Calculated properties

Within HSE06, Pb2CdS2Se (Cm) (+1% biaxial strain in the (001) plane) is found to have a calculated direct gap Eg,dir of 1.630 eV.
VMnF₆ (R-3) was studied in M06-SX, where its maximum atom-resolved spin moment equals 4.640 μB.
SiBiSe3 (R-3) was studied in BEEF-vdW, where its Hill shear modulus equals 8.55 GPa, its Young's modulus (Voigt–Reuss–Hill average) equals 22.11 GPa, its elastic constant C11 equals 62.15 GPa, its elastic constant C12 equals 23.33 GPa and its elastic constant C13 equals 5.14 GPa.
CuNiRh (P3m1) was studied in LDA, where its net spin moment equals 0.26 μB per atom.
IrLiRb₂Cl₆ (I4/m) was studied in PET-MAD-S 1.6 (machine-learned potential) (remark: doubtful), where its frequency of the lowest Γ-point optical mode (negative values denote imaginary frequencies) equals 35.59 1/cm.
Within r2SCAN+D3(BJ), InAl₃Se₈ (Cm) is found to have an E_f of -0.67 eV per atom.
Within optB88-vdW, MgHf2C (R-3m) is found to have a cell volume per atom of 18.0 Å^3/atom.
Within r²SCAN, Sr₂N₂Cl (C2/c) is found to have an E_f of -1.38 eV per atom.